MgZnSnSiO6 (R3), 1 + 1 superlattice
functional: MACE-MPA-0 (machine-learned potential)
C44: 98.37 GPa
ω_max(Γ) of the simulation cell: 743.7 cm^-1
VRH Poisson's ratio: 0.280
longitudinal acoustic velocity (polycrystalline average): 7.777 km s⁻¹
polycrystalline transverse sound velocity: 4.302 km s⁻¹
Debye temperature ΘD from the average sound velocity: 659.5 K

SrLaGe4 (P6/mmm, no. 191), (1,1) superlattice
functional: PET-OMAD-S (machine-learned potential)
C44: 29.63 GPa
VRH Poisson's ratio: 0.392

Ta4Nb2C3N3 (P-62m), 1 + 1 superlattice
functional: PET-OMat-S (machine-learned potential)
C44: 154.5 GPa

Cu2AlInO4 (P3m1, no. 156), (1,1) superlattice
functional: MACE-MPA-0 (machine-learned potential)
C44: 3.52 GPa

Zn4TeSeS2 (P-4m2), 1 + 1 superlattice
functional: Stillinger-Weber (force field)
C44: 40.72 GPa
VRH Poisson's ratio: 0.328
longitudinal acoustic velocity (polycrystalline average): 5.343 km s⁻¹
polycrystalline transverse sound velocity: 2.704 km s⁻¹
Debye temperature ΘD from the average sound velocity: 317.5 K

NaLiTaNbO6 (R3, no. 146), (1,1) superlattice
functional: MACE-MPA-0+D3(BJ) (machine-learned potential)
C44: 60.93 GPa
ω_max(Γ) of the simulation cell: 912.1 cm^-1
VRH Poisson's ratio: 0.259
longitudinal acoustic velocity (polycrystalline average): 5.947 km s⁻¹
polycrystalline transverse sound velocity: 3.393 km s⁻¹
Debye temperature ΘD from the average sound velocity: 497.5 K

Ga2AlInN2As2 (P3m1, no. 156), (1,1) superlattice
functional: PET-OMat-S (machine-learned potential)
C44: 31.70 GPa

ZrTaCP (P4/mmm)
functional: MACE-MPA-0 (machine-learned potential)
C44: 67.26 GPa
ω_max(Γ) of the simulation cell: 454.6 cm^-1
VRH Poisson's ratio: 0.268
longitudinal acoustic velocity (polycrystalline average): 5.832 km s⁻¹
polycrystalline transverse sound velocity: 3.284 km s⁻¹
Debye temperature ΘD from the average sound velocity: 446.2 K

TaNb5C3N3 (P-62m, no. 189), (2,2) superlattice
functional: SevenNet-0 (machine-learned potential)
C44: 92.55 GPa
VRH Poisson's ratio: 0.355
longitudinal acoustic velocity (polycrystalline average): 6.599 km s⁻¹
polycrystalline transverse sound velocity: 3.128 km s⁻¹
Debye temperature ΘD from the average sound velocity: 468.3 K

Hf2Co4SiGe (P4/mmm, no. 123), (1,1) superlattice
functional: MACE-MPA-0 (machine-learned potential)
C44: 74.77 GPa

SbAlNAs (P3m1, no. 156)
functional: MACE-MPA-0 (machine-learned potential)
C44: 16.60 GPa
ω_max(Γ) of the simulation cell: 527.5 cm^-1

Cd2Zn2Se2TeS (P3m1, no. 156), (1,1) superlattice
functional: MACE-MPA-0+D3(BJ) (machine-learned potential)
C44: 14.25 GPa
VRH Poisson's ratio: 0.354
longitudinal acoustic velocity (polycrystalline average): 3.714 km s⁻¹
polycrystalline transverse sound velocity: 1.768 km s⁻¹
Debye temperature ΘD from the average sound velocity: 199.1 K